Compound; Space group; Case; Method; Remark; Result
LaIrIn4; Pmma; (001)-oriented surface, t_film = 7.4 Å; vdW-DF-C09; -; electronic density of states near the Fermi level (within about 0.2 eV) 0.673 states/eV per atom
TiMo2Al2; P4/mbm; -; LDA; -; electronic density of states near the Fermi level (within about 0.2 eV) 0.396 states/eV per atom
RhNi3Si2; Pmc2_1; (010)-oriented surface, t_film = 6.9 Å; LDA; -; electronic density of states near the Fermi level (within about 0.2 eV) 0.405 states/eV per atom
Sc4FeCo3; I4/mmm; -; r2SCAN+rVV10; -; electronic density of states near the Fermi level (within about 0.2 eV) 0.386 states/eV per atom
Co2Ge; -; (100) film, about 7 Å thick, with Ir for the outermost Co; HSE06; -; "electronic density of states near the Fermi level (within about 0.2 eV) 0.215 states/eV per atom; spin polarization around the Fermi energy 17.77 %; highest spin magnetic moment among all atomic sites 2.104 Bohr magnetons"
Ru3Ga2Al; Cmmm; (100)-oriented surface, t_film = 6.3 Å; r2SCAN; -; electronic density of states near the Fermi level (within about 0.2 eV) 0.948 states/eV per atom
YCoSb2; P4/nmm; (100)-oriented surface, t_film = 8.5 Å; r2SCAN; -; "electronic density of states near the Fermi level (within about 0.2 eV) 0.381 states/eV per atom; spin polarization around the Fermi energy 15.67 %; highest spin magnetic moment among all atomic sites 1.338 Bohr magnetons"
SrPdAl3; I4mm; (100) surface, 8.7 Å film; HSEsol; doubtful; electronic density of states near the Fermi level (within about 0.2 eV) 0.400 states/eV per atom